Computed values

compound & case & functional & remark & result \\
\hline
rhombohedral yttrium oxyfluoride & Si_O & DFT-HSE06 & this charge state isn't settled & distance from the Si atom to its nearest neighbour, O (charge +6) 1.62 Å; displacement of the Si atom from the lattice site (charge +6) 2.42 Å; distance from the Si atom to its nearest neighbour, O (charge +2) 1.78 Å; displacement of the Si atom from the lattice site (charge +2) 1.74 Å; distance from the Si atom to its nearest neighbour, Y (charge -1) 2.56 Å; displacement of the Si atom from the lattice site (charge -1) 0.52 Å \\
ion-pair process e⁻ + Mo(CO)2(NH3) → [Mo(CO)(NH3)]⁻ + [CO]⁺ + e⁻ (gas phase) & - & r2SCAN-D4//ωB97X-D3(BJ) & not checked against measurements; the double hybrid and the other functionals disagree; a ground state's spin is unsure & thermochemical threshold energy at 0 K 15.37 eV \\
amorphous InGaZnO4 generated with a cooling rate of 3 K/ps & O atom (bonded to 1 In, 1 Ga and 2 Zn; 2.78 Å from the defect) at an O vacancy holding one H (charge -1; as H on metal; the missing O was bonded to 3 Ga; nearest metals Ga at 1.9 Å, Ga at 2.4 Å, Ga at 2.5 Å, Ga at 2.7 Å and Zn at 3.4 Å) & DFT-r2SCAN & not checked against measurements; a learned potential made the glass; it may ionize in a larger cell; metals trap two of the electrons, and in HSE06 such forms are almost never as stable as charge +1; without the cell's charged background, about 0.2 eV higher per unit of positive charge; with the core hole its sign may differ & initial-state O 1s binding-energy shift (relative to its element's mean in the defect-free film) 0.43 eV; initial-state O 1s binding-energy shift (relative to the same atom without the defect) 0.27 eV \\
aqueous cleavage of the Si-O bond of Si(OH)3-OH by F⁻ with NH4⁺ & 3 additional explicit water molecules, 1 M preassociated etchant, associative pathway & ωB97M-V/C-PCM//B3LYP-D4 & this method missed its lab check; the change with temperature is unreliable & log10 of the Eyring rate per bond in s⁻¹ (80 °C, 1 mol/L of preassociated etchant) 4.6 \\
SiO2 glass & reaction Si-O + HBr → Si-Br + H-O of one molecule with one Si-O bond, single typical site: bond length 1.61 Å, Si under attack with 4 O neighbors, departing O with 2 Si neighbors and a bond angle of 158° & r2SCAN+rVV10 & a learned potential made the glass; rough, as the saddle's unstable mode wasn't resolved & zero-point correction to the transition-state energy (relative to the free gas and the empty glass) 0.13 eV \\
amorphous In-Ga-Zn oxide (In:Ga:Zn = 2:2:1) & In atom (bonded to 6 O at 2.04 to 2.50 Å), defect-free, quenched sample 8 & LAK on r2SCAN geometries & such values missed their lab check, which had only other elements; a learned potential made the glass & quadrupole coupling C_Q of ¹¹⁵In -289 MHz \\
O loss from TaO(OH)3⁺ to give Ta(OH)3⁺ in the gas phase & - & ωB97M-V//ωB97X-D3(BJ) & not checked against measurements & dissociation energy at 0 K 4.20 eV \\
gaseous SeH(vinyl) & name: hydrido(vinyl)selenium & binary-encounter-Bethe (BEB) theory on Hartree-Fock orbitals with an ωB97M-V threshold & not checked against measurements & total electron-impact ionization cross section at 70 eV 9.31 Å²; total electron-impact ionization cross section at 100 eV 8.81 Å²; total electron-impact ionization cross section at 200 eV 6.71 Å²; total electron-impact ionization cross section at 500 eV 3.81 Å²; total electron-impact ionization cross section at 1000 eV 2.28 Å² \\
wurtzite GaN with Ca on 16.7% of the cation sites and Ti on 16.7% of the cation sites & (0001) film at -2% biaxial strain, one quasi-random Ga32Ca8Ti8N48 cell & r2SCAN+rVV10 & - & effective coordination number of N 3.6; mean bond length of N 1.948 Å \\
copper (111) surface, bare before adsorption, with 13.7 × 10¹⁴ N atoms/cm² adsorbed & surface area of 0.66 nm² per cell & r2SCAN+rVV10 & a rebuilt layer, which a real surface needn't reach & mean Bader charge before the modification (lifted surface Cu bonded to 2 N of the added atoms) -0.01 e; mean Bader charge after the modification (lifted surface Cu bonded to 2 N of the added atoms) 0.57 e; mean length of the intact back bonds to Cu before the modification (lifted surface Cu bonded to 2 N of the added atoms) 2.512 Å; mean length of the intact back bonds to Cu after the modification (lifted surface Cu bonded to 2 N of the added atoms) 2.665 Å \\
2-atom W cluster on chlorinated monoclinic HfO2(-111), with 2.3 terminal Cl and 6.9 bridging Cl per nm² & best structure found, including reacted configurations & HSE06+D3(BJ)//r2SCAN+rVV10 & the same calculation in r2SCAN+rVV10 missed its lab check; may include a change of the surface itself; it reacts with the surface, and a lower structure may well be missing & binding energy per atom against isolated adatoms (positive if bound) 0.52 eV; binding energy per atom against free atoms (positive if bound) 3.98 eV \\
bare Ru(0001) surface & ordered monolayer of the thiol C12H10S (R-SH → RS* + ½ H2, R = biphenyl-4-yl), 3.17 molecules/nm², 1 per cell & optB88-vdW on rev-vdW-DF2 geometries & not checked against measurements; noisy by about 0.05 eV & work function of the uncoated surface 5.32 eV \\